DFT results

- Ge3Si3N8 (space group #146), -3.6% isotropic strain within the (0001) plane: GGA-PBEsol mean in-plane stress σ_∥ (positive = tensile) -19.45 GPa
- K2Na2OI2 (space group #139), +1.2% isotropic strain within the (001) plane: GGA-PBEsol mean in-plane stress σ_∥ (positive = tensile) 0.352 GPa